DFT results

Task: estimate the DFT (r2SCAN) result for the N_O defect in Mo1 Na2 O4 (I41/amd, #141) (1 in 16).
Answer: net spin moment of the cell 1 μB

Q: What does r2SCAN0 give for the neutral Sb_In defect (site 6 of 6) in As1 In6 Sb5 (P3m1, #156) (36-atom cell)?
A: The net spin moment of the cell is 0.003 μB and the largest spin moment on one atom is 0.001 μB.

Task: estimate the DFT-PBEsol result for the neutral V_In defect (4-fold site) in C1 In2 S1 (P3m1, #156) (36-atom cell) (remark: doubtful: the moment doesn't fit the electron count, so bands are partly filled on this k-mesh).
Answer: net spin moment of the cell 1.222 μB and largest spin moment on one atom 0.606 μB

Q: What does hybrid DFT (HSE06) give for the Sn_Bi defect (site 2 of 3) in a sheet of Bi3 Sb1 Te6 (1 in 6) (remark: doubtful: the k-mesh, or the interpolation on it, may be too coarse)?
A: The net spin moment of the cell is 0.500 μB and the largest spin moment on one atom is 0.079 μB.